Computed values

Ti$_{4}$Fe$_{2}$As$_{3}$ (Amm2, no. 38) by DFT (r2SCAN) → magnetization M 0.00 μ_B/atom